Relaxed structures from a DFT study of these cases, among others:
- a bilayer of GaSe-type Ga2SeTe (Te-Ga-Ga-Se from the bottom) on ZrSe2 in AbC AbbA stacking; sites lettered from the bottom, anions in capitals, strained to a common lattice
- a bilayer of GaSe-type Ga2SeTe (Te-Ga-Ga-Se from the bottom) on ZrSe2 in AbC BccB stacking; sites lettered from the bottom, anions in capitals, strained to a common lattice
- a bilayer of GaSe-type Ga2SeTe (Te-Ga-Ga-Se from the bottom) on ZrSe2 midway between AbC AbbA and AbC BccB stacking; sites lettered from the bottom, anions in capitals, strained to a common lattice
- a bilayer of GaSe-type Ga2SeTe (Te-Ga-Ga-Se from the bottom) on ZrSe2 in AbC CaaC stacking; sites lettered from the bottom, anions in capitals, strained to a common lattice
- a bilayer of GaSe-type Ga2SeTe (Te-Ga-Ga-Se from the bottom) on ZrSe2 sliding from AbC AbbA to AbC BccB stacking; sites lettered from the bottom, anions in capitals, strained to a common lattice
- a bilayer of GaSe-type Ga2SeTe (Te-Ga-Ga-Se from the bottom) on ZrSe2 with its upper layer shifted 1/6 of the cell's long diagonal from AbC CaaC stacking; sites lettered from the bottom, anions in capitals, strained to a common lattice
- a bilayer of GaSe-type Ga2SeTe (Te-Ga-Ga-Se from the bottom) on ZrSe2 with its upper layer shifted 5/12 of the cell's long diagonal from AbC CaaC stacking; sites lettered from the bottom, anions in capitals, strained to a common lattice
- a bilayer of GaSe-type Ga2SeTe (Te-Ga-Ga-Se from the bottom) on ZrSe2 with its upper layer shifted 7/12 of the cell's long diagonal from AbC CaaC stacking; sites lettered from the bottom, anions in capitals, strained to a common lattice

They can include metastable forms, forms that only their symmetry keeps from distorting, and reference structures, such as a clean host or a free molecule. Many lattices were held, and may come from another functional.

A free-standing sheet (2 Se and 1 Zr atoms), relaxed in r2SCAN+rVV10:
3
Lattice="3.3377 -1.927 0 3.3377 1.927 0 0 0 18" pbc="T T F"
Se 0 0 7.46
Zr 2.225 0 9
Se 4.45 0 10.54

A free-standing sheet (2 Ga, 1 Se and 1 Te atoms), relaxed in r2SCAN+rVV10:
4
Lattice="3.3377 -1.927 0 3.3377 1.927 0 0 0 19" pbc="T T F"
Se 0 0 7.05
Ga 2.225 0 8.168
Ga 2.225 0 10.593
Te 0 0 11.951

A free-standing sheet (2 Ga, 3 Se, 1 Te and 1 Zr atoms), relaxed in r2SCAN+rVV10:
7
Lattice="3.3377 -1.927 0 3.3377 1.927 0 0 0 26" pbc="T T F"
Se 0 0 7.03
Zr 2.225 0 8.57
Se 4.45 0 10.11
Te 4.45 0 14.058
Ga 0 0 15.418
Ga 0 0 17.845
Se 4.45 0 18.962

A free-standing sheet (2 Ga, 3 Se, 1 Te and 1 Zr atoms), relaxed in r2SCAN+rVV10 with the layers' lateral shift held:
7
Lattice="3.3377 -1.927 0 3.3377 1.927 0 0 0 26" pbc="T T F"
Se 0 0 7.176
Zr 2.23 0 8.716
Se 4.446 0 10.257
Te 5.581 0 13.929
Ga 1.126 0 15.288
Ga 1.097 0 17.714
Se 5.548 0 18.832

A free-standing sheet (2 Ga, 3 Se, 1 Te and 1 Zr atoms), relaxed in r2SCAN+rVV10:
7
Lattice="3.3377 -1.927 0 3.3377 1.927 0 0 0 26" pbc="T T F"
Se 0 0 7.348
Zr 2.225 0 8.888
Se 4.45 0 10.431
Te 0 0 13.734
Ga 2.225 0 15.091
Ga 2.225 0 17.518
Se 0 0 18.635

A free-standing sheet (2 Ga, 3 Se, 1 Te and 1 Zr atoms), relaxed in r2SCAN+rVV10 with the layers' lateral shift held:
7
Lattice="3.3377 -1.927 0 3.3377 1.927 0 0 0 26" pbc="T T F"
Se 6.674 0 7.314
Zr 2.224 0 8.854
Se 4.452 0 10.397
Te 0.549 0 13.776
Ga 2.777 0 15.134
Ga 2.787 0 17.561
Se 0.562 0 18.678

A free-standing sheet (2 Ga, 3 Se, 1 Te and 1 Zr atoms), relaxed in r2SCAN+rVV10 with the layers' lateral shift held:
7
Lattice="3.3377 -1.927 0 3.3377 1.927 0 0 0 26" pbc="T T F"
Se 6.675 0 7.273
Zr 2.226 0 8.813
Se 4.45 0 10.355
Te 1.111 0 13.812
Ga 3.338 0 15.171
Ga 3.338 0 17.598
Se 1.113 0 18.715

A free-standing sheet (2 Ga, 3 Se, 1 Te and 1 Zr atoms), relaxed in r2SCAN+rVV10 with the layers' lateral shift held:
7
Lattice="3.3377 -1.927 0 3.3377 1.927 0 0 0 26" pbc="T T F"
Se 0 0 7.277
Zr 2.227 0 8.816
Se 4.449 0 10.359
Te 1.673 0 13.804
Ga 3.898 0 15.163
Ga 3.89 0 17.59
Se 1.665 0 18.707

A free-standing sheet (2 Ga, 3 Se, 1 Te and 1 Zr atoms), relaxed in r2SCAN+rVV10:
7
Lattice="3.3377 -1.927 0 3.3377 1.927 0 0 0 26" pbc="T T F"
Se 0 0 7.288
Zr 2.225 0 8.827
Se 4.45 0 10.37
Te 2.225 0 13.778
Ga 4.45 0 15.137
Ga 4.45 0 17.564
Se 2.225 0 18.681

A free-standing sheet (2 Ga, 3 Se, 1 Te and 1 Zr atoms), relaxed in r2SCAN+rVV10 with the layers' lateral shift held:
7
Lattice="3.3377 -1.927 0 3.3377 1.927 0 0 0 26" pbc="T T F"
Se 0 0 7.166
Zr 2.22 0 8.705
Se 4.455 0 10.246
Te 3.323 0 13.937
Ga 5.552 0 15.296
Ga 5.576 0 17.722
Se 3.351 0 18.84

A free-standing sheet (2 Se and 1 Zr atoms), relaxed in rev-vdW-DF2:
3
Lattice="3.3391 -1.9278 0 3.3391 1.9278 0 0 0 18" pbc="T T F"
Se 0 0 7.45
Zr 2.226 0 9
Se 4.452 0 10.55

A free-standing sheet (2 Ga, 1 Se and 1 Te atoms), relaxed in rev-vdW-DF2:
4
Lattice="3.3391 -1.9278 0 3.3391 1.9278 0 0 0 19" pbc="T T F"
Se 0 0 7.008
Ga 2.226 0 8.16
Ga 2.226 0 10.604
Te 0 0 11.993

A free-standing sheet (2 Ga, 3 Se, 1 Te and 1 Zr atoms), relaxed in rev-vdW-DF2:
7
Lattice="3.3391 -1.9278 0 3.3391 1.9278 0 0 0 26" pbc="T T F"
Se 0 0 7.042
Zr 2.226 0 8.592
Se 4.452 0 10.146
Te 4.452 0 13.974
Ga 0 0 15.37
Ga 0 0 17.815
Se 4.452 0 18.967

A free-standing sheet (2 Ga, 3 Se, 1 Te and 1 Zr atoms), relaxed in rev-vdW-DF2 with the layers' lateral shift held:
7
Lattice="3.3391 -1.9278 0 3.3391 1.9278 0 0 0 26" pbc="T T F"
Se 0 0 7.185
Zr 2.232 0 8.735
Se 4.446 0 10.289
Te 5.584 0 13.846
Ga 1.123 0 15.242
Ga 1.098 0 17.688
Se 5.55 0 18.839

A free-standing sheet (2 Ga, 3 Se, 1 Te and 1 Zr atoms), relaxed in rev-vdW-DF2:
7
Lattice="3.3391 -1.9278 0 3.3391 1.9278 0 0 0 26" pbc="T T F"
Se 0 0 7.362
Zr 2.226 0 8.912
Se 4.452 0 10.472
Te 0 0 13.645
Ga 2.226 0 15.041
Ga 2.226 0 17.486
Se 0 0 18.638

A free-standing sheet (2 Ga, 3 Se, 1 Te and 1 Zr atoms), relaxed in rev-vdW-DF2 with the layers' lateral shift held:
7
Lattice="3.3391 -1.9278 0 3.3391 1.9278 0 0 0 26" pbc="T T F"
Se 6.677 0 7.327
Zr 2.225 0 8.876
Se 4.455 0 10.435
Te 0.546 0 13.689
Ga 2.778 0 15.086
Ga 2.79 0 17.532
Se 0.564 0 18.683

A free-standing sheet (2 Ga, 3 Se, 1 Te and 1 Zr atoms), relaxed in rev-vdW-DF2 with the layers' lateral shift held:
7
Lattice="3.3391 -1.9278 0 3.3391 1.9278 0 0 0 26" pbc="T T F"
Se 6.677 0 7.281
Zr 2.227 0 8.83
Se 4.453 0 10.388
Te 1.11 0 13.728
Ga 3.339 0 15.126
Ga 3.341 0 17.573
Se 1.115 0 18.724

A free-standing sheet (2 Ga, 3 Se, 1 Te and 1 Zr atoms), relaxed in rev-vdW-DF2 with the layers' lateral shift held:
7
Lattice="3.3391 -1.9278 0 3.3391 1.9278 0 0 0 26" pbc="T T F"
Se 0 0 7.286
Zr 2.229 0 8.834
Se 4.45 0 10.394
Te 1.674 0 13.718
Ga 3.9 0 15.117
Ga 3.891 0 17.563
Se 1.665 0 18.715

A free-standing sheet (2 Ga, 3 Se, 1 Te and 1 Zr atoms), relaxed in rev-vdW-DF2:
7
Lattice="3.3391 -1.9278 0 3.3391 1.9278 0 0 0 26" pbc="T T F"
Se 0 0 7.293
Zr 2.226 0 8.84
Se 4.452 0 10.401
Te 2.226 0 13.694
Ga 4.452 0 15.095
Ga 4.452 0 17.541
Se 2.226 0 18.692

A free-standing sheet (2 Ga, 3 Se, 1 Te and 1 Zr atoms), relaxed in rev-vdW-DF2 with the layers' lateral shift held:
7
Lattice="3.3391 -1.9278 0 3.3391 1.9278 0 0 0 26" pbc="T T F"
Se 0.001 0 7.172
Zr 2.219 0 8.721
Se 4.458 0 10.277
Te 3.322 0 13.855
Ga 5.554 0 15.252
Ga 5.579 0 17.698
Se 3.353 0 18.849

A free-standing sheet (2 Se and 1 Zr atoms), relaxed in optB86b-vdW:
3
Lattice="3.3326 -1.9241 0 3.3326 1.9241 0 0 0 18" pbc="T T F"
Se 0 0 7.447
Zr 2.222 0 9
Se 4.444 0 10.553

A free-standing sheet (2 Ga, 1 Se and 1 Te atoms), relaxed in optB86b-vdW:
4
Lattice="3.3326 -1.9241 0 3.3326 1.9241 0 0 0 19" pbc="T T F"
Se 0 0 7.009
Ga 2.222 0 8.162
Ga 2.222 0 10.601
Te 0 0 11.992

A free-standing sheet (2 Ga, 3 Se, 1 Te and 1 Zr atoms), relaxed in optB86b-vdW:
7
Lattice="3.3326 -1.9241 0 3.3326 1.9241 0 0 0 26" pbc="T T F"
Se 0 0 7.042
Zr 2.222 0 8.595
Se 4.444 0 10.151
Te 4.444 0 13.976
Ga 0 0 15.374
Ga 0 0 17.815
Se 4.444 0 18.968

A free-standing sheet (2 Ga, 3 Se, 1 Te and 1 Zr atoms), relaxed in optB86b-vdW with the layers' lateral shift held:
7
Lattice="3.3326 -1.9241 0 3.3326 1.9241 0 0 0 26" pbc="T T F"
Se 0.001 0 7.183
Zr 2.228 0 8.737
Se 4.437 0 10.294
Te 5.574 0 13.849
Ga 1.122 0 15.247
Ga 1.095 0 17.688
Se 5.539 0 18.841

A free-standing sheet (2 Ga, 3 Se, 1 Te and 1 Zr atoms), relaxed in optB86b-vdW:
7
Lattice="3.3326 -1.9241 0 3.3326 1.9241 0 0 0 26" pbc="T T F"
Se 0 0 7.359
Zr 2.222 0 8.912
Se 4.444 0 10.475
Te 0 0 13.65
Ga 2.222 0 15.047
Ga 2.222 0 17.489
Se 0 0 18.641

A free-standing sheet (2 Ga, 3 Se, 1 Te and 1 Zr atoms), relaxed in optB86b-vdW with the layers' lateral shift held:
7
Lattice="3.3326 -1.9241 0 3.3326 1.9241 0 0 0 26" pbc="T T F"
Se 6.664 0 7.324
Zr 2.221 0 8.877
Se 4.446 0 10.439
Te 0.545 0 13.693
Ga 2.772 0 15.091
Ga 2.785 0 17.533
Se 0.563 0 18.686

A free-standing sheet (2 Ga, 3 Se, 1 Te and 1 Zr atoms), relaxed in optB86b-vdW with the layers' lateral shift held:
7
Lattice="3.3326 -1.9241 0 3.3326 1.9241 0 0 0 26" pbc="T T F"
Se 6.664 0 7.278
Zr 2.222 0 8.831
Se 4.444 0 10.393
Te 1.108 0 13.732
Ga 3.333 0 15.132
Ga 3.334 0 17.574
Se 1.112 0 18.727

A free-standing sheet (2 Ga, 3 Se, 1 Te and 1 Zr atoms), relaxed in optB86b-vdW with the layers' lateral shift held:
7
Lattice="3.3326 -1.9241 0 3.3326 1.9241 0 0 0 26" pbc="T T F"
Se 0 0 7.283
Zr 2.224 0 8.835
Se 4.441 0 10.397
Te 1.671 0 13.722
Ga 3.892 0 15.123
Ga 3.883 0 17.565
Se 1.662 0 18.718

A free-standing sheet (2 Ga, 3 Se, 1 Te and 1 Zr atoms), relaxed in optB86b-vdW:
7
Lattice="3.3326 -1.9241 0 3.3326 1.9241 0 0 0 26" pbc="T T F"
Se 0 0 7.292
Zr 2.222 0 8.843
Se 4.444 0 10.407
Te 2.222 0 13.697
Ga 4.444 0 15.1
Ga 4.444 0 17.541
Se 2.222 0 18.694

A free-standing sheet (2 Ga, 3 Se, 1 Te and 1 Zr atoms), relaxed in optB86b-vdW with the layers' lateral shift held:
7
Lattice="3.3326 -1.9241 0 3.3326 1.9241 0 0 0 26" pbc="T T F"
Se 0 0 7.17
Zr 2.215 0 8.723
Se 4.45 0 10.281
Te 3.315 0 13.859
Ga 5.543 0 15.257
Ga 5.569 0 17.698
Se 3.347 0 18.851

A free-standing sheet (2 Ga, 1 Se and 1 Te atoms), relaxed in LDA:
4
Lattice="3.2813 -1.8945 0 3.2813 1.8945 0 0 0 19" pbc="T T F"
Se 0 0 7.053
Ga 2.188 0 8.183
Ga 2.188 0 10.579
Te 0 0 11.947

A free-standing sheet (2 Ga, 3 Se, 1 Te and 1 Zr atoms), relaxed in LDA:
7
Lattice="3.2813 -1.8945 0 3.2813 1.8945 0 0 0 26" pbc="T T F"
Se 0 0 7.153
Zr 2.188 0 8.688
Se 4.375 0 10.23
Te 4.375 0 13.964
Ga 0 0 15.342
Ga 0 0 17.74
Se 4.375 0 18.869

A free-standing sheet (2 Ga, 3 Se, 1 Te and 1 Zr atoms), relaxed in LDA with the layers' lateral shift held:
7
Lattice="3.2813 -1.8945 0 3.2813 1.8945 0 0 0 26" pbc="T T F"
Se 0.001 0 7.305
Zr 2.193 0 8.841
Se 4.37 0 10.385
Te 5.485 0 13.829
Ga 1.103 0 15.208
Ga 1.081 0 17.606
Se 5.456 0 18.735

A free-standing sheet (2 Ga, 3 Se, 1 Te and 1 Zr atoms), relaxed in LDA:
7
Lattice="3.2813 -1.8945 0 3.2813 1.8945 0 0 0 26" pbc="T T F"
Se 0 0 7.512
Zr 2.188 0 9.047
Se 4.375 0 10.599
Te 0 0 13.607
Ga 2.188 0 14.986
Ga 2.188 0 17.385
Se 0 0 18.515

A free-standing sheet (2 Ga, 3 Se, 1 Te and 1 Zr atoms), relaxed in LDA with the layers' lateral shift held:
7
Lattice="3.2813 -1.8945 0 3.2813 1.8945 0 0 0 26" pbc="T T F"
Se 6.561 0 7.474
Zr 2.187 0 9.009
Se 4.378 0 10.56
Te 0.536 0 13.652
Ga 2.728 0 15.032
Ga 2.743 0 17.431
Se 0.556 0 18.56

A free-standing sheet (2 Ga, 3 Se, 1 Te and 1 Zr atoms), relaxed in LDA with the layers' lateral shift held:
7
Lattice="3.2813 -1.8945 0 3.2813 1.8945 0 0 0 26" pbc="T T F"
Se 6.562 0 7.419
Zr 2.188 0 8.954
Se 4.376 0 10.503
Te 1.09 0 13.698
Ga 3.281 0 15.08
Ga 3.283 0 17.479
Se 1.096 0 18.608

A free-standing sheet (2 Ga, 3 Se, 1 Te and 1 Zr atoms), relaxed in LDA with the layers' lateral shift held:
7
Lattice="3.2813 -1.8945 0 3.2813 1.8945 0 0 0 26" pbc="T T F"
Se -0.001 0 7.416
Zr 2.19 0 8.949
Se 4.373 0 10.5
Te 1.644 0 13.694
Ga 3.833 0 15.078
Ga 3.824 0 17.476
Se 1.637 0 18.605

A free-standing sheet (2 Ga, 3 Se, 1 Te and 1 Zr atoms), relaxed in LDA:
7
Lattice="3.2813 -1.8945 0 3.2813 1.8945 0 0 0 26" pbc="T T F"
Se 0 0 7.427
Zr 2.188 0 8.96
Se 4.375 0 10.511
Te 2.188 0 13.669
Ga 4.375 0 15.052
Ga 4.375 0 17.451
Se 2.188 0 18.58

A free-standing sheet (2 Ga, 3 Se, 1 Te and 1 Zr atoms), relaxed in LDA with the layers' lateral shift held:
7
Lattice="3.2813 -1.8945 0 3.2813 1.8945 0 0 0 26" pbc="T T F"
Se 0 0 7.29
Zr 2.183 0 8.824
Se 4.38 0 10.369
Te 3.268 0 13.84
Ga 5.459 0 15.22
Ga 5.481 0 17.618
Se 3.293 0 18.747

A free-standing sheet (2 Ga, 3 Se, 1 Te and 1 Zr atoms), relaxed in r2SCAN+rVV10 with the layers' lateral shift held:
7
Lattice="3.3377 -1.927 0 3.3377 1.927 0 0 0 26" pbc="T T F"
Se 3.337 1.926 7.223
Zr 2.226 -0.003 8.763
Se 4.45 0.004 10.305
Te 1.111 0.468 13.86
Ga 3.338 0.473 15.219
Ga 3.339 0.493 17.645
Se 1.113 0.493 18.763
